Computed values

We ran RPBE//rev-vdW-DF2 on MoO2Br2* + H* → MoO2Br* + HBr* on Mo(110) (10.7 H/nm² precoverage) (lateral cell area: 1.12 nm²) (remark: it may split as it lands; only an estimate, as no saddle converged) and found that its activation energy relative to the separately adsorbed reactants is 2.44 eV.
We ran HSE06 on r2SCAN geometries on an O atom (bonded to 2 In, 1 Ga and 1 Zn at 1.93 to 2.24 Å) in a-InGaZnO4 cooled at a rate of 3 × 10¹² K/s (melt-quench model no. 7, without defects) (remark: such values missed their lab check; a learned potential made the glass) and found that its ¹⁷O NMR quadrupolar coupling parameter C_Q is 3.27 MHz.
We ran DLPNO-CCSD(T)/CBS//B3LYP-D4 plus ωB97M-V/SMD solvation on the aqueous reaction HF + Si(OH)(AsH2)(SiH3)2 → SiF(OH)(AsH2)(SiH3) + SiH4 (undissociated molecules at 1 mol/L in pure water, no explicit solvent) (remark: checked against only a few measurements; the continuum hydrates HF too weakly) and found that its change in Gibbs energy on reaction at 25 °C is -133.2 kJ/mol.
When the gas-phase reaction AlI3 → AlI2 + I is calculated with a collision-limit estimate on ωB97M-V//PBE0-D3(BJ) with Lindemann falloff (remark: not checked against measurements), the log10 of the upper-bound first-order rate constant (s⁻¹) at 300 °C under 100 Pa of N2 is -15.3.
When gaseous GeF3Cl⁻ (doublet, anion of: chlorotrifluorogermane) is calculated with ωB97X-D3(BJ), the maximum Hirshfeld spin population on a single F atom is 0.13 and the net Hirshfeld spin population at the Cl site is 0.27.
We ran PBEsol + Landauer transport on Ta substituting for Ru at the Σ3 (112)[1-10] symmetric tilt grain boundary in CsCl-type RuAl (1.15 solute atoms per nm²) (remark: the same calculation in r2SCAN missed its lab check on pure metals' clean boundaries; may not be converged) and found that its solute contribution to the specific grain boundary resistance is 0.221 fΩ m², its area-specific resistance is 0.843 fΩ m², its mean electron reflection probability is 53.5 % and its specific Landauer conductance (per unit area) is 0.6347 ×10¹⁵ S/m².
We ran PBEsol on the A-type step on the (111) surface of copper (space group Fm-3m) (non-reconstructed (557) vicinal slab, 1 ML step height, 12.4 Å terrace width) (remark: such dipoles came out smaller than the few measured ones) and found that its step-edge dipole p_step per unit cell along the step (positive if the work function drops) is 0.126 D.
When a free-standing 1.18 nm thick (111) film of Al3Sc (space group Pm-3m) (5 atomic layers, with 3.5 F atoms/nm² adsorbed in an ordered layer on the top face) is calculated with r2SCAN, the relaxed interlayer distance between layers 1 and 2 from the top is 2.382 angstrom, the relaxed interlayer distance between layers 2 and 3 from the top is 2.377 angstrom and the relaxed interlayer distance between layers 3 and 4 from the top is 2.383 angstrom.
We ran r2SCAN ΔSCF on r2SCAN+rVV10 geometries on a Si atom (bonded to 3 H and Si; one of 2 alike) of gaseous trisilane (Si3H8) (molecule in isolation) and found that its Si 2p3/2 ionization potential (IP, relative to vacuum, aligned to one experimental line) is 106.45 eV, its Si 2p3/2 core-level shift with respect to Si bound to 4 H atoms in gaseous SiH4 is -0.65 eV, its Si 2p3/2 CLS in the initial-state approximation, relative to Si bonded to 4 H in an isolated SiH4 molecule is 0.06 eV and its core-hole screening part of the Si 2p3/2 CLS relative to Si coordinated to 4 H in an isolated SiH4 molecule is -0.71 eV.
When CH3C(C)CCH3* → CH3C(C)CCH2* + H* on Ru(0001) is calculated with rev-vdW-DF2 (remark: not checked against measurements), the ΔEr (each adsorbed species calculated separately) is -0.33 eV.
When Rb2Au3Tl (space group Pmma) (r2SCAN structure, axes a < b < c) is calculated with r2SCAN, the mean Fermi velocity vF is 6.82 ×10⁵ m/s.
When a Zn atom (bonded to 4 O; 3.15 Å from the defect) at interstitial H (charge -1; as H on metal; nearest metals Zn at 1.7 Å, In at 1.9 Å, Zn at 2.8 Å, Zn at 2.9 Å and Zn at 3.2 Å) in In-Ga-Zn oxide (amorphous, 1:3:6 metal atomic ratio) is calculated with LAK on r2SCAN geometries (remark: such values missed their lab check; a learned potential made the glass; usually not the lowest form at this charge), the ⁶⁷Zn NMR quadrupolar coupling parameter C_Q is 27.7 MHz.